DFT results

crystal  case  theory  remark  result
magnesium solute at the Σ5 (310)[001] coincidence-site-lattice symmetric tilt boundary in bcc molybdenum  most stable site, solute coverage of 1 atom per 0.78 nm²  r²SCAN  -  shortest Mg–Mo interatomic distance involving the solute 2.69 angstrom; Bader charge on the Mg solute atom 1.55 e; Voronoi volume of the Mg solute 18.2 Å^3
low-density a-InGaZnO$_{4}$ model with ρ = 4.75 g·cm⁻³  O atom (bonded to 3 In; 3.75 Å from the defect) at interstitial H (charge -1; as a hydroxyl; nearest metals Zn at 2.4 Å, In at 2.7 Å, In at 2.8 Å, Zn at 2.9 Å and In at 2.9 Å)  r²SCAN  such values missed their lab check; a learned potential made the glass; metals trap two of the electrons, and in HSE06 such forms are almost never as stable as charge +1; includes a lasting rearrangement of the glass  oxygen-17 quadrupolar coupling C_Q 5.06 MHz; quadrupolar asymmetry 0.49